DFT results

formula, symmetry, functional, formation energy [eV per atom]
Cu2CaGeSe4, I-42m, HSE06 hybrid DFT, -0.77
monoclinic Ag1 Cu1 O2, "C2/m, monoclinic", DFT (PBEsol), -0.37